Computed values

| Crystal | System | Functional | Remark | Result |
|---|---|---|---|---|
| reaction Cu(hfac)(vtms)(g) + 7/3 [AlH(CH3)2]3(g) → CuAl2(s) + Al(hfac)(CH3)2(g) + 4 Al(CH3)3(g) + vtms(g) + 7/2 H2(g) | hfac: hexafluoroacetylacetonate, vtms: vinyltrimethylsilane, SiC5H12 | rev-vdW-DF2 | this method missed its lab check, putting depositions too far uphill | electronic reaction energy 0.46 eV; reaction free energy with each gas at 1 bar (200 °C) -4.03 eV; reaction free energy with each gas at 1 bar (300 °C) -4.88 eV; reaction free energy with each gas at 1 bar (400 °C) -5.73 eV |
| amorphous SiO₂ with 4.1 OH/nm² | reaction O-H* + O-Si(nPr)Cl2* → (O)2Si(nPr)Cl* + HCl (later ligand exchange; following O-H* + Si(nPr)Cl3 → O-Si(nPr)Cl2* + HCl; the grafted Si is bonded to one O of the surface), 1.45 nm² cell | HSE06-D3(BJ)//r2SCAN+rVV10 | r2SCAN+rVV10 missed its lab check on barriers; a higher saddle may lie on the way; one patch of a glass that a learned potential made | activation barrier 1.47 eV; reverse barrier (from the adsorbed products) 1.11 eV |
| H/Cu(111) with 4.6 H atoms nm⁻² adsorbed on the originally clean surface | 0.66 nm² cell | RPBE//r2SCAN+rVV10 | r2SCAN+rVV10 missed its lab check on level shifts | work function 4.66 eV; change in work function from the unmodified surface 0.00 eV |
| unimolecular decomposition of AsCl₂(SH)(g) to AsCl(SH)(g) and Cl(g) | - | CCSD(T)//ωB97X-D3(BJ) | not checked against measurements | bond dissociation energy at 0 K 3.10 eV |